Simulation summary

formula & space group & method & remark & magnetic moment [μB/atom] \\
\hline
MgWO4 (magnesium tungstate) & C2/m & r2SCAN+U & - & 0.00 \\
YInN2 & Pna21 & r2SCAN & - & 0.00 \\
K2CdBr2Cl2 & Ama2 & r2SCAN+rVV10 & - & 0.00 \\
nickel orthosilicate olivine & - & r2SCAN+U & - & 0.00 \\
TmTa4B10 & Cmmm & r2SCAN & 4f moments left out & 0.00 \\
SbTeI (antimony telluroiodide) & C2/m & r2SCAN+D4 & - & 0.00 \\
Sr3FeVReO9 & P4mm & r2SCAN & - & 0.00 \\
tolovkite (IrSbS) & - & r2SCAN+rVV10 & - & 0.00 \\
K5CuO4 & P-1 & r2SCAN+U & - & 0.00 \\
PdPtBe4 & P4/mmm & r2SCAN & - & 0.00 \\
NaCaTiTaO6 & P21 & r2SCAN & - & 0.00 \\
Zn2GaO2N & P3m1 & HSE06 & - & 0.00 \\
Zr2NbCd3 & P4/mmm & r2SCAN & - & 0.00 \\
Ti2FeRu & Fm-3m & revTPSS & - & 0.00 \\
Mg2AlO2(BO3) & Pbam & r2SCAN & - & 0.00 \\
double perovskite Ba2NiMoO6 & Fm-3m & r2SCAN+U & - & 0.00 \\
Hf16N15 & Im-3m & r2SCAN & - & 0.00 \\
Zn3AlSbTe3 & Pmn21 & r2SCAN & - & 0.00 \\
Ca2La2TaNbV2O12 & Pc & r2SCAN+U & - & 0.00 \\
HfTi3W2Al2 & Pn-3m & PBEsol & - & 0.00 \\
CuNi4O5 & C2/m & r2SCAN+U+rVV10 & - & 0.00 \\
CuBe3AlO5 & R3m & r2SCAN+U & - & 0.00 \\
Cs2MgSnTe4 & I-42m & r2SCAN+rVV10 & - & 0.00 \\
Al2BiSb2 & Pmn21 & r2SCAN & - & 0.00 \\
PbLa4Ti4O15 & P-3c1 & PBEsol & - & 0.00 \\
TmAsS & Pnma & r2SCAN & 4f moments left out & 0.00 \\
Ta9IrSb2 & P-3c1 & r2SCAN+rVV10 & - & 0.00 \\
InGaSe2 & P-6m2 & r2SCAN+rVV10 & - & 0.00 \\
CsRbCd2Br6 & R32 & r2SCAN+rVV10 & - & 0.00 \\
TiMnH4 & P4/mmm & r2SCAN & - & 0.00 \\
Ge2As2Se & Cmc21 & r2SCAN+rVV10 & - & 0.00 \\
Ag2Be17S18 & P-4m2 & HSE06 & - & 0.00 \\